hybrid DFT (HSE06) run on interstitial H near the SiO₂/Si₀.₇₅Ge₀.₂₅(110) interface, with the Si₀.₇₅Ge₀.₂₅ strained to Si, 8.5 Å from interface 2 inside Si₀.₇₅Ge₀.₂₅, charge-dependent bonding: 2 Si at +1, 1 Si at -1 (remark: one site in one model; a metastable level; this method missed its lab check) finished: ε(0/-1) − E_VBM, a-SiO₂ = 4.08 eV, (0/-1) charge transition level below the CBM of amorphous SiO₂ = 3.39 eV
LDA + Landauer transport run on Σ17 (410)[001] symmetric tilt grain boundary in rock-salt ZrN (remark: the same calculation in r2SCAN missed its lab check on pure metals' clean boundaries; its magnetic state is unsure) finished: specific resistance, ↑ spin channel only = 2.39 fΩ m², AR_↓ = 2.39 fΩ m²
r2SCAN-D4//ωB97X-D3(BJ) run on gas-phase abstraction Ta((CH3)3CN)(N(CH3)2)3 + H → Ta(CH3C(CH2)(CH3)N)(N(CH3)2)3 + H2 (remark: the same calculation in ωB97M-V missed its lab check on transition metals' reaction enthalpies) finished: ΔH of reaction at 298 K = -21.0 kJ mol⁻¹
DD-PBE0 run on N-doped amorphous In-Zn-O (one N_O, In:Zn = 1:2), O site whose first shell was Zn (1.92, 1.99, 2.08 Å) and In (2.10 Å), electron chemical potential at the CBM, atomic chemical potentials set by ½N₂ and ½O₂ (remark: a learned potential made the glass; not checked against measurements, and a related check on crystals missed; one site in one model) finished: formation energy at charge +1 = 4.96 eV, formation energy at charge -1 = 3.58 eV